Computed values

Crystal	System	Method	Remark	Soft-mode share of the ionic permittivity along b	Soft-mode share of the ionic permittivity along c
bismuth-doped TiO2 anatase (2 Bi in place of titanium and 1 vacant oxygen site in 12 formula units)	lowest-energy configuration found, zero stress, space group P1, axes of the ideal anatase cell with a ≤ b	DFT (LDA)	the same calculation in r2SCAN+rVV10 missed its lab check; the anatase cell is partly reconstructed	0.16	0.10
perovskite modification of NaNbO3	sp. gr. R3c, zero applied stress, pseudo-cubic basis with c ≥ b ≥ a	DFT-PBEsol	the same calculation in r2SCAN+rVV10 missed its lab check; functionals give different space groups; the cell is polar, so this may be a frozen ferroelectric's response	0.32	0.32
a (111) superlattice of perovskite SrTiO3 and CaHfO3	2 and 2 cation planes in turn, stress-free, space group R3, pseudocubic axes a ≤ b ≤ c	DFT (LDA)	the same calculation in r2SCAN+rVV10 missed its lab check; the cell is polar, so this may be a frozen ferroelectric's response; omits the quantum motion that keeps real SrTiO3 non-polar	0.15	0.15